Formula; System; Theory; Remark; Smallest bond length between C of the adsorbate and Mo of the surface [Å]
atomic C on C-precovered Mo(110) (8.9 C/nm²); lateral cell area: 1.12 nm²; rev-vdW-DF2; "the surface itself rearranges; the layer rearranges into a higher form than its reference, and a lower one may exist; the layer has a lower arrangement that the search missed; may include a further rebuilding of the surface"; 2.02